{"compound": "SrO", "space_group": "P6₃/mmc, hexagonal", "measured": "SrO (Fm-3m): refractive index 1.87 (at 589.3 nm, 293 K); SrO (rock-salt, Fm-3m): electronic permittivity 3.45", "method": "PBEsol", "mean electronic relative permittivity": 3.988, "long-wavelength refractive index (mean over directions)": 1.997, "birefringence (extraordinary less ordinary index)": 0.051}
{"compound": "PdAu₃", "space_group": "I4/mmm, tetragonal", "method": "EAM (force field)", "remark": "without LO-TO splitting", "top optical phonon [cm⁻¹]": 146}
{"compound": "ordered Ta₀.₅Nb₀.₅N", "space_group": "Pmm2, orthorhombic", "method": "r²SCAN+SOC", "volume [Å³ per atom]": 10.8}
{"compound": "KNaAu₂S₂", "space_group": "Amm2, orthorhombic", "method": "r2SCAN", "remark": "without LO-TO splitting", "top optical phonon [cm⁻¹]": 328}
{"compound": "LiInS", "space_group": "Cmcm, orthorhombic", "method": "HISS", "theoretical smallest direct gap [eV]": 0.859, "hole mass (harmonic mean over directions) [m_e]": 0.166}
{"compound": "NbTi₅C₆", "space_group": "P3̄m1, trigonal", "system": "+3% [0001] uniaxial strain", "method": "HISS", "theoretical band gap [eV]": 0.00}
{"compound": "Na₂ScInCl₆", "space_group": "R3, rhombohedral", "method": "PBEsol", "elastic Debye temperature [K]": 182.8}
{"compound": "SnMo2S5Se", "space_group": "Cm", "system": "-2% biaxial strain in the (001) plane", "method": "r²SCAN+rVV10", "remark": "doubtful", "energy relative to the unstrained cell [meV/atom]": 5.588}
{"compound": "AsSeCl", "space_group": "P3m1, trigonal", "system": "at 2 GPa", "method": "r²SCAN+D3(BJ)", "remark": "without LO-TO splitting", "top optical phonon [cm⁻¹]": 288}
{"compound": "ScMoFe₄", "space_group": "F4̄3m, cubic", "method": "vdW-DF2", "remark": "doubtful", "density of states within about 0.2 eV of the Fermi level [states/eV per atom]": 1.417, "spin polarisation near the Fermi level [%]": 26.45, "largest spin moment on one atom [μB]": 1.889}
{"compound": "LiPd2Cu9", "space_group": "P-3m1", "method": "LDA (VWN)", "density of states within about 0.4 eV of the Fermi level [states/eV per atom]": 0.320}
{"compound": "InAl₃PSb₃", "space_group": "R3m, rhombohedral", "method": "PET-OMAD-S+D3(BJ) (machine-learned potential)", "lowest optical phonon at the zone centre (negative if imaginary) [cm⁻¹]": 37.05}
{"compound": "SrMg5As4", "space_group": "P-3m1", "method": "r2SCAN", "elastic constant C13 [GPa]": 27.01, "elastic constant C33 [GPa]": 99.93, "elastic constant C44 [GPa]": 31.60, "Poisson's ratio (Hill average)": 0.269, "longitudinal speed of sound in a polycrystal [km/s]": 5.134, "transverse speed of sound in a polycrystal [km/s]": 2.888}
{"compound": "ZrWS₂Te₂", "space_group": "P3m1, trigonal", "system": "at 2 GPa", "method": "rVV10", "lowest optical phonon at the zone centre (negative if imaginary) [cm⁻¹]": 25.42}
{"compound": "MgMn₃STe₃", "space_group": "C2, monoclinic", "method": "r2SCAN", "bulk modulus [GPa]": 42}
{"compound": "BaSrAu₂Ga₂Sn₄", "space_group": "Amm2, orthorhombic", "method": "HSE06", "remark": "without LO-TO splitting", "top optical phonon [cm⁻¹]": 203}
{"compound": "1T-MnO2", "space_group": "P-3m1", "method": "rVV10", "net moment [μB per atom]": 1.00}
{"compound": "Rb2MoO2S2", "space_group": "C2/c", "method": "HSE12s", "theoretical band gap [eV]": 3.21}
{"compound": "Cs2HOCl", "space_group": "P21/m", "method": "LDA", "remark": "doubtful: it includes the strain energy of another functional's geometry", "energy of formation [eV per atom]": -1.77}
{"compound": "PbGe", "space_group": "Imm2", "system": "on the lattice of SnGe", "method": "HSE06", "theoretical band gap [eV]": 0.00}
{"compound": "Na₃InP₂O₈", "space_group": "C2/m, monoclinic", "method": "r2SCAN", "mean electron mass [electron masses]": 0.52}
{"compound": "Ca₂AlVO₆", "space_group": "Fm3̄m, cubic", "method": "PBEsol", "Poisson's ratio (Hill average)": 0.253, "longitudinal speed of sound in a polycrystal [km/s]": 9.171, "transverse speed of sound in a polycrystal [km/s]": 5.277, "elastic Debye temperature [K]": 801.7}
{"compound": "CsNa2RhCl6", "space_group": "R-3", "system": "at 2 GPa", "method": "HSE06", "theoretical smallest direct gap [eV]": 3.775}
{"compound": "InGaAl₄P₂As₄", "space_group": "Cm, monoclinic", "system": "+2% equibiaxial strain in (100)", "method": "GFN1-xTB (tight binding)", "energy relative to the unstrained cell [meV/atom]": 6.078, "mean in-plane stress, positive in tension [GPa]": 2.172}
{"compound": "AuAs₃O₈", "space_group": "C2/m, monoclinic", "method": "r²SCAN+rVV10", "remark": "doubtful", "hole mass (harmonic mean over directions) [m_e]": 3.467}
{"compound": "MgAg₂SiTe₄", "space_group": "I4̄2m, tetragonal", "system": "-1% equibiaxial strain in (100)", "method": "r2SCAN", "remark": "without LO-TO splitting", "top optical phonon [cm⁻¹]": 351}
{"compound": "CaTl2I4", "space_group": "C2/m", "method": "HSE06", "theoretical band gap [eV]": 3.15}
{"compound": "Pt₂CuIn", "space_group": "I4/mmm, tetragonal", "method": "optB86b-vdW", "remark": "doubtful: it includes the strain energy of another functional's geometry", "energy of formation [eV per atom]": -0.37}
{"compound": "Ti3NbN4", "space_group": "Pmm2", "method": "AM05", "remark": "doubtful: it includes the strain energy of another functional's geometry", "energy of formation [eV per atom]": -1.39}
{"compound": "As4Se5", "space_group": "P21/m", "system": "at 6 GPa", "method": "rVV10", "theoretical band gap [eV]": 0.28}
{"compound": "SrPt2Au3", "space_group": "P6/mmm", "method": "PBEsol", "elastic constant C33 [GPa]": 256.4, "elastic constant C44 [GPa]": 57.81, "Drude plasma energy (mean over directions) [eV]": 4.906, "Drude plasma energy (in the basal plane) [eV]": 4.599, "Drude plasma energy (along c) [eV]": 5.468, "resistivity times mean free path, ρλ (mean over directions) [10⁻¹⁶ Ω m²]": 13.70}
{"compound": "PtS₂", "space_group": "R3̄m, rhombohedral", "system": "(0001)-plane biaxial strain: -3.6%, cell clamped out of plane", "measured": "unstrained PtS2 (P-3m1): band gap 0.95 eV", "method": "HSE06+D3(BJ)", "theoretical band gap [eV]": 1.01}